crystal & system & functional & remark & In 3d core-level binding energy shift relative to the In average in the defect-free film [eV] \\
\hline
a-InGaZnO$_4$ at a low density of 5.24 g/cm³ & In atom (neighbours O at 2.08, 2.09, 2.21 and 2.31 Å; H at 1.80 Å; nearest metal Zn at 3.15 Å; 1.8 Å from the defect) at an O vacancy holding one H (charge +1; as H on metal; the missing O was bonded to 2 In and 2 Zn; nearest metals In at 2.2 Å, Zn at 2.3 Å, Zn at 3.2 Å, In at 3.3 Å and Ga at 3.5 Å) & r2SCAN ΔSCF & not checked against measurements; a learned potential made the glass; includes a lasting rearrangement of the glass; without the cell's charged background, about 0.2 eV higher per unit of positive charge & 0.03 \\